DFT results

r2SCAN predicts that an O atom (bonded to 1 Ga and 3 Zn; 3.18 Å from the defect) at an O vacancy (charge 0; the missing O was bonded to 1 Ga and 3 Zn; nearest metals Zn at 1.6 Å, Zn at 1.7 Å, Ga at 1.8 Å, Zn at 2.3 Å and Zn at 3.5 Å) in a-Ga-Zn-O (cation ratio Ga:Zn = 1:2) (remark: such values missed their lab check; a learned potential made the glass) has a quadrupole coupling C_Q of ¹⁷O of -3.32 MHz and a field-gradient asymmetry η of 0.46.
HSE06 on r2SCAN geometries predicts that an O atom (bonded to 3 In and 1 Ga at 2.06 to 2.34 Å) in amorphous In-Ga oxide (In:Ga = 2:1) (defect-free, quenched sample 5) (remark: such values missed their lab check; a learned potential made the glass) has a quadrupole coupling C_Q of ¹⁷O of 1.72 MHz.
HSE06 on r2SCAN geometries gives an O atom (bonded to 1 Ga and 3 Zn at 1.86 to 2.08 Å) in a-Ga-Zn-O (cation ratio Ga:Zn = 1:1) (defect-free, quenched sample 6) (remark: such values missed their lab check; a learned potential made the glass) a quadrupole coupling C_Q of ¹⁷O of -2.12 MHz.
LAK on r2SCAN geometries predicts that an O atom (bonded to 3 Ga; 3.08 Å from the defect) at an O vacancy holding one H (charge -1; as H on metal; the missing O was bonded to 3 Ga; nearest metals Ga at 1.8 Å, Ga at 1.8 Å, Ga at 1.9 Å, Zn at 3.6 Å and Ga at 3.6 Å) in a-Ga-Zn-O (cation ratio Ga:Zn = 5:1) (remark: such values missed their lab check; a learned potential made the glass; metals trap two of the electrons) has a quadrupole coupling C_Q of ¹⁷O of 5.07 MHz.
r2SCAN predicts that an O atom (bonded to 1 In and 2 Ga; 3.16 Å from the defect) at an O vacancy holding one H (charge -1; as H on metal; the missing O was bonded to 3 Ga; nearest metals Ga at 1.9 Å, Ga at 2.1 Å, Ga at 2.2 Å, Ga at 3.2 Å and Ga at 3.3 Å) in a-In-Ga-O (cation ratio In:Ga = 1:5) (remark: such values missed their lab check; a learned potential made the glass; metals trap two of the electrons, and in HSE06 such forms are almost never as stable as charge +1) has a quadrupole coupling C_Q of ¹⁷O of 4.67 MHz and a field-gradient asymmetry η of 0.76.
HSE06 on r2SCAN geometries predicts that an O atom (bonded to 1 In and 2 Ga at 1.86 to 2.10 Å) in amorphous In-Ga oxide (In:Ga = 1:2) (defect-free, quenched sample 7) (remark: such values missed their lab check; a learned potential made the glass) has a quadrupole coupling C_Q of ¹⁷O of 4.71 MHz.
HSE06 on r2SCAN geometries predicts that an O atom (bonded to 2 In, 1 Ga and 1 Zn; 2.98 Å from the defect) at an O vacancy holding one H (charge -1; as H on metal; the missing O was bonded to 2 In, 1 Ga and 1 Zn; nearest metals In at 2.1 Å, Zn at 2.1 Å, Ga at 2.3 Å, In at 2.9 Å and Ga at 3.4 Å) in amorphous 2:3:1 indium-gallium-zinc oxide (remark: such values missed their lab check; a learned potential made the glass; it may ionize in a larger cell; metals trap two of the electrons, and in HSE06 such forms are almost never as stable as charge +1) has a quadrupole coupling C_Q of ¹⁷O of 5.34 MHz.
r2SCAN predicts that an O atom (bonded to 3 In and 1 Zn at 1.92 to 2.29 Å) in a-In-Zn-O (cation ratio In:Zn = 2:1) (defect-free, quenched sample 4) (remark: such values missed their lab check; a learned potential made the glass) has a quadrupole coupling C_Q of ¹⁷O of 3.40 MHz and a field-gradient asymmetry η of 0.83.
LAK on r2SCAN geometries predicts that an O atom (bonded to 2 In and 1 Ga; to 3 In and 1 Ga without the defect; 3.43 Å from the defect) at interstitial H (charge -1; as a hydroxyl; nearest metals Zn at 2.6 Å, In at 2.7 Å, Ga at 2.8 Å, Zn at 2.8 Å and In at 2.8 Å) in amorphous 5:1:6 indium-gallium-zinc oxide (remark: such values missed their lab check; a learned potential made the glass; it may ionize in a larger cell; metals trap two of the electrons, and in HSE06 such forms are almost never as stable as charge +1) has a quadrupole coupling C_Q of ¹⁷O of 3.93 MHz.
LAK on r2SCAN geometries gives an O atom (bonded to 4 In; 3.37 Å from the defect) at an O vacancy holding one H (charge +1; as H on metal; the missing O was bonded to 2 In and 2 Zn; nearest metals Zn at 1.9 Å, In at 2.1 Å, Zn at 2.6 Å, In at 3.0 Å and In at 3.6 Å) in amorphous In-Zn oxide (In:Zn = 1:1) (remark: such values missed their lab check; a learned potential made the glass) a quadrupole coupling C_Q of ¹⁷O of -2.33 MHz.
HSE06 on r2SCAN geometries predicts that an O atom (bonded to 1 In, 1 Ga and 1 Zn at 1.83 to 2.08 Å) in amorphous 3:1:1 indium-gallium-zinc oxide (defect-free, quenched sample 8) (remark: such values missed their lab check; a learned potential made the glass) has a quadrupole coupling C_Q of ¹⁷O of 4.91 MHz.
HSE06 on r2SCAN geometries predicts that an O atom (bonded to 3 Ga at 1.79 to 2.08 Å) in a-Ga-Zn-O (cation ratio Ga:Zn = 2:1) (defect-free, quenched sample 4) (remark: such values missed their lab check; a learned potential made the glass) has a quadrupole coupling C_Q of ¹⁷O of 4.84 MHz.
LAK on r2SCAN geometries predicts that an O atom (bonded to 2 In and 1 Zn; 3.65 Å from the defect) at an O vacancy holding one H (charge -1; as H on metal; the missing O was bonded to 3 In and 1 Zn; nearest metals Zn at 1.7 Å, In at 1.9 Å, In at 2.0 Å, In at 2.4 Å and Ga at 3.7 Å) in amorphous 2:1:1 indium-gallium-zinc oxide (remark: such values missed their lab check; a learned potential made the glass; it may ionize in a larger cell; metals trap two of the electrons, and in HSE06 such forms are almost never as stable as charge +1) has a quadrupole coupling C_Q of ¹⁷O of 4.20 MHz.
HSE06 on r2SCAN geometries gives an O atom (bonded to 4 In; 2.95 Å from the defect) at an O vacancy (charge 0; the missing O was bonded to 3 In; nearest metals In at 1.7 Å, In at 2.1 Å, In at 2.5 Å, In at 3.1 Å and In at 3.1 Å) in amorphous In-Ga-Zn oxide (In:Ga:Zn = 4:1:1) (remark: such values missed their lab check; a learned potential made the glass; it may ionize in a larger cell; the sign means little, as η is near 1) a quadrupole coupling C_Q of ¹⁷O of -2.22 MHz.
HSE06 on r2SCAN geometries gives an O atom (bonded to 1 In and 2 Ga; 3.76 Å from the defect) at interstitial H (charge +1; as a hydroxyl; nearest metals Ga at 2.4 Å, Zn at 2.6 Å, Ga at 2.7 Å, Ga at 3.3 Å and In at 3.4 Å) in amorphous 1:2:1 indium-gallium-zinc oxide (remark: such values missed their lab check; a learned potential made the glass) a quadrupole coupling C_Q of ¹⁷O of 6.32 MHz.
HSE06 on r2SCAN geometries gives an O atom (bonded to 1 Ga and 2 Zn at 1.82 to 1.93 Å) in amorphous 1:1:2 indium-gallium-zinc oxide (defect-free, quenched sample 7) (remark: such values missed their lab check; a learned potential made the glass) a quadrupole coupling C_Q of ¹⁷O of 5.35 MHz.
r2SCAN predicts that an O atom (bonded to 1 Ga and 2 Zn; 3.99 Å from the defect) at an O vacancy holding two H (charge 0; as two H on metals; the missing O was bonded to 1 Ga and 3 Zn; nearest metals Ga at 1.6 Å, Zn at 2.1 Å, Zn at 2.2 Å, Zn at 2.7 Å and Zn at 3.4 Å) in amorphous In-Ga-Zn oxide (In:Ga:Zn = 1:3:6) (remark: such values missed their lab check; a learned potential made the glass) has a quadrupole coupling C_Q of ¹⁷O of 5.77 MHz and a field-gradient asymmetry η of 0.20.
r2SCAN gives an O atom (bonded to 1 In, 1 Ga and 1 Zn; 2.78 Å from the defect) at interstitial H (charge -1; as H on metal; nearest metals Ga at 1.8 Å, In at 1.9 Å, Ga at 2.8 Å, Ga at 3.0 Å and Zn at 3.2 Å) in amorphous 1:4:1 indium-gallium-zinc oxide (remark: such values missed their lab check; a learned potential made the glass; usually not the lowest form at this charge) a quadrupole coupling C_Q of ¹⁷O of 5.00 MHz and a field-gradient asymmetry η of 0.63.
LAK on r2SCAN geometries predicts that an O atom (bonded to 3 Ga and 1 Zn; 3.63 Å from the defect) at interstitial H (charge +1; as a hydroxyl; nearest metals Zn at 2.3 Å, In at 2.6 Å, Ga at 2.8 Å, Zn at 2.9 Å and Ga at 2.9 Å) in amorphous 1:3:2 indium-gallium-zinc oxide (remark: such values missed their lab check; a learned potential made the glass; includes a lasting rearrangement of the glass) has a quadrupole coupling C_Q of ¹⁷O of -3.62 MHz.
HSE06 on r2SCAN geometries gives an O atom (bonded to 3 Ga at 1.85 to 1.89 Å) in a-In-Ga-O (cation ratio In:Ga = 1:1) (defect-free, quenched sample 8) (remark: such values missed their lab check; a learned potential made the glass) a quadrupole coupling C_Q of ¹⁷O of 4.65 MHz.
LAK on r2SCAN geometries predicts that an O atom (bonded to 2 In and 1 Zn; 2.82 Å from the defect) at an O vacancy with one H 2.6 Å away (charge -1; as H on metal; the missing O was bonded to 2 In and 1 Zn; the metals nearest to the vacant site are In at 1.5 Å, In at 1.9 Å, Zn at 3.3 Å, Zn at 3.4 Å and Zn at 3.5 Å) in InGaZnO4 (amorphous, low density, 5.53 g/cm³) (remark: such values missed their lab check; a learned potential made the glass; the structure isn't a minimum in HSE06; metals trap two of the electrons, and in HSE06 such forms are almost never as stable as charge +1) has a quadrupole coupling C_Q of ¹⁷O of 2.94 MHz.
LAK on r2SCAN geometries predicts that an O atom (bonded to 3 In; 2.61 Å from the defect) at an O vacancy with one H 2.3 Å away (charge -1; as H on metal; the missing O was bonded to 3 In and 1 Ga; the metals nearest to the vacant site are Ga at 1.8 Å, In at 2.1 Å, In at 2.3 Å, In at 2.7 Å and Zn at 3.0 Å) in amorphous 3:1:2 indium-gallium-zinc oxide (remark: such values missed their lab check; a learned potential made the glass; the structure isn't a minimum in HSE06; it may ionize in a larger cell; metals trap two of the electrons, and in HSE06 such forms are almost never as stable as charge +1) has a quadrupole coupling C_Q of ¹⁷O of 3.57 MHz.
r2SCAN predicts that an O atom (bonded to 3 In at 2.08 to 2.11 Å) in amorphous In-Ga-Zn oxide (In:Ga:Zn = 1:1:4) (defect-free, quenched sample 5) (remark: such values missed their lab check; a learned potential made the glass) has a quadrupole coupling C_Q of ¹⁷O of 3.88 MHz and a field-gradient asymmetry η of 0.43.
HSE06 on r2SCAN geometries gives an O atom (bonded to 4 Zn; 3.06 Å from the defect) at interstitial H (charge -1; as H on metal; nearest metals Zn at 1.6 Å, Zn at 1.7 Å, Zn at 2.7 Å, In at 2.9 Å and Zn at 3.2 Å) in amorphous In-Zn oxide (In:Zn = 1:3) (remark: such values missed their lab check; a learned potential made the glass; usually not the lowest form at this charge; includes a lasting rearrangement of the glass; the sign means little, as η is near 1) a quadrupole coupling C_Q of ¹⁷O of 1.27 MHz.